DFT results

cubic Ag8S3O [No. 216] by DFT (PBE) (remark: doubtful: the cell and its end members may not have kept one structure) => energy relative to the composition-weighted average of Ag2O and Ag2S in their Pn-3m forms 26.76 meV per atom